Simulation summary

DFT (PBEsol) run on Sr2ZnO2I2 (space group C2/m) finished: shear modulus (Hill average) = 17.18 GPa, Young's modulus (Hill average) = 44.55 GPa, Poisson's ratio (Hill average) = 0.296, longitudinal speed of sound in a polycrystal = 3.380 km/s, transverse speed of sound in a polycrystal = 1.818 km/s
PET-OMat-S (machine-learned potential) run on YNiAlGa (space group No. 36) finished: shear modulus (Hill average) = 48.32 GPa, Young's modulus (Hill average) = 122.7 GPa, Poisson's ratio (Hill average) = 0.270, longitudinal speed of sound in a polycrystal = 5.154 km/s, transverse speed of sound in a polycrystal = 2.894 km/s, elastic Debye temperature = 368.7 K